Simulation summary

| formula | theory | remark | result |
|---|---|---|---|
| Rh (111)/LaScO3 (100) interface | r2SCAN+rVV10 | this method failed a lab check: a work of adhesion's change between two substrates | work of separation W_sep 1.61 J/m^2; work of adhesion (capped at twice the metal surface energy) 1.61 J/m^2; Young's contact angle 113 deg |
| Al (100) [Fm-3m] deposited on CoO (100) [Fm-3m] | r2SCAN+rVV10 | this method failed a lab check: work of separation | work of separation W_sep 1.40 J/m^2 |
| Pb3O4 (100) [Pbam] deposited on Ge3N4 (10-10) [P31c] | r2SCAN+rVV10 | - | work of separation W_sep 1.77 J/m^2; minimum distance across the interface d_min 1.41 Å; interfacial dipole -1.42 eV |
| Tl (0001)/Li-terminated LiAlO2 (101) interface | r2SCAN+rVV10 | this method failed a lab check: a work of adhesion's change between two substrates | work of separation W_sep 0.38 J/m^2; work of adhesion (capped at twice the metal surface energy) 0.38 J/m^2; Young's contact angle 101 deg |
| Ca2Ta2O7 (110) [Fd-3m] deposited on GeS (001) [Pnma] | r2SCAN+rVV10 | - | work of separation W_sep 0.78 J/m^2; minimum distance across the interface d_min 1.83 Å; interfacial dipole -0.82 eV |
| Co (0001)/LaInO3 (100) interface | r2SCAN+rVV10 | this method failed a lab check: a work of adhesion's change between two substrates | work of separation W_sep 1.80 J/m^2; work of adhesion (capped at twice the metal surface energy) 1.80 J/m^2; Young's contact angle 107 deg |
| HfO2 (210) [Pca21] deposited on NaNO3 (10-11) [R-3c] | r2SCAN+rVV10 | - | work of separation W_sep 1.09 J/m^2; minimum distance across the interface d_min 2.20 Å; interfacial dipole 0.84 eV |
| GeSb2Te4 (0001) [R-3m] deposited on Y3TaO7 (110) [C2221] | r2SCAN+rVV10 | - | work of separation W_sep 0.40 J/m^2; minimum distance across the interface d_min 2.79 Å; interfacial dipole -0.24 eV |
| Ag (001)/Na2O (111) interface | r2SCAN+rVV10 | this method failed a lab check: a work of adhesion's change between two substrates | work of separation W_sep 0.51 J/m^2; work of adhesion (capped at twice the metal surface energy) 0.51 J/m^2; Young's contact angle 127 deg |
| Cmcm LaRh(010) on P-421m BaS3(100) | r2SCAN+rVV10 | this method failed a lab check: work of separation | work of separation W_sep 3.31 J/m^2 |
| GaAs (110) [F-43m] deposited on InGaAs2 (100) [P-4m2] [zincblende (110)] | r2SCAN+rVV10 | - | ideal work of separation 1.58 J/m^2; closest atomic contact across the interface 2.46 Å; interfacial dipole -0.03 eV |
| P63/mmc PdTe(10-10) on P42/mnm Bi2MgO6(110) | r2SCAN+rVV10 | this method failed a lab check: work of separation | work of separation W_sep 1.22 J/m^2 |